Calculations on interstitial H near the interface of HfO2/SiO2 on Si0.75Ge0.25(001) strained to Si (1.4 Å into the amorphous SiO2 from interface 4, the lower (001) face of Si0.75Ge0.25 against SiO2, bonded to 1 Si at charge +1, bonded to 1 Si at charge -1) with r²SCAN (remark: one site in one model; its rebonding leaves an atom further out short of a bond; the same calculation in HSE06 missed its lab check) yield a transition level above valence band of Si0.75Ge0.25 (+1/0) of 0.05 eV and a transition level above valence band of Si0.75Ge0.25 (0/-1) of 0.51 eV.
With r²SCAN, we obtain for H added to a regular Si-Si bond near the interface of SiO2 on Si-strained Si0.75Ge0.25(001) (depth in Si0.75Ge0.25 = 1.5 Å, relative to interface 1) (remark: one site in one model; the passivant doesn't stay bonded at the defect; the defect moves or rebonds away from this site; the same calculation in HSE06 missed its lab check) a transition level above valence band of Si0.75Ge0.25 (0/-1) of 0.50 eV.